Formula	Space group	Case	Theory	ΔHf [eV atom⁻¹]	observed
triclinic CuC₂NH₂I	P-1	-	r2SCAN+rVV10	-0.1	-
tetragonal aluminum arsenate	I-4	-	r²SCAN	-2.2	AlAsO4 (P3121): formation enthalpy = -1431.1 kJ/mol, or -2.4721 eV/atom (298.15 K)
rutile WO2	P42/mnm	-	r²SCAN	-2.0	WO2 (P21/c): formation enthalpy = -570 kJ/mol (298 K)
Co6ZnGa	Fm-3m	-	r²SCAN	0.0	-
RbCuFeF7	P21/c	-	r2SCAN+U	-2.4	-
trigonal Ca₂ThBr₆	P3m1	-	r2SCAN+rVV10	-2.1	-
CsAuO	Cmcm	-	r²SCAN	-0.9	-
orthorhombic Sr₂GeTcO₆	Cmmm	-	r2SCAN+rVV10	-2.5	-
TiVBr2Cl2	P2/c	-	r2SCAN+U+rVV10	-1.4	-
LiNbWO6	P-421m	-	r²SCAN	-2.6	-
monoclinic BaBOF₃	P2₁	-	r²SCAN	-3.6	-
Lu4Fe3O12	C2/m	-	r²SCAN	-2.7	-
monoclinic LuHfTaO₆	C2/c	-	r²SCAN	-3.6	-
rhombohedral RbTl₂WO₃F₃	R3	-	r2SCAN+rVV10	-2.3	-
monoclinic MgCrO₂	P2/c	-	PBE	-2.0	-
Ag(BF4)F	I-4	-	r²SCAN	-2.3	-
CsCuCdS2	Cmme	-	r2SCAN+rVV10	-0.9	-
trigonal LaNiAsO₆	P312	-	r²SCAN	-2.0	-
Ce3Ga	Pm-3m	-	PBE	-0.2	-
CsAgCl3	I4/mcm	-	r2SCAN+rVV10	-1.4	-
hexagonal LiYbAs	P-62m	nonmagnetic calculation	r²SCAN	-1.2	-
Na2YCuSe3	P21/m	-	HSE06	-1.4	-
orthorhombic KTaS₃	Cmc2₁	-	r²SCAN	-1.3	-
cubic Na₃AgO	Pm-3m	-	r²SCAN	-0.7	-